| Crystal | Space group | Method | Net magnetic moment [μB/atom] | measured |
|---|---|---|---|---|
| CoFe | R-3m | DFT-PBE | 1.99 | CoFe (ordered CsCl type, Pm-3m): saturation moment per atom = 2.5 μB (298 K, atomically ordered, approximate value) |